When HfNTi3 (Pmn21, #31) is calculated with DFT (r2SCAN), the formation energy per atom is -0.84 eV/atom.
We ran r²SCAN+rVV10 on As3Ge3K (Pnma, #62) and found that its G-modulus is 17 GPa and its E-modulus is 39 GPa.
When Cd2CuInS4 (I-42m, #121) is calculated with DFT (r2SCAN), the G-modulus is 21 GPa and the E-modulus is 58 GPa.
When o-yttrium manganite is calculated with DFT (r2SCAN), the maximum altermagnetic spin splitting is 0.07 eV, the average altermagnetic spin splitting is 0.011 eV and the stabilization energy of the best altermagnetic state over the best non-altermagnetic state is 2.5 meV per magnetic atom.